Computed values

When Cu2 La1 Lu1 O2 Se2 [P4mm, tetragonal] (ε<sub>biax</sub> = -2% in the (100) plane) is calculated with DFT (PBEsol), the computed direct band gap is 1.057 eV.

When H1 K1 Sn1 [P2<sub>1</sub>/m, monoclinic] is calculated with HSE06 hybrid DFT, the computed direct band gap is 0.886 eV.